First-principles data

a (100)-oriented TiNbO4 surface (#51) (film thickness 7.8 Å) was studied in HSE06 (remark: doubtful), where its electron affinity (EA) equals 3.58 eV.
The (001) surface of RbInPo (Cmcm) (8.3 Å film) was studied in PBEsol, where its electron affinity (EA) equals 2.96 eV.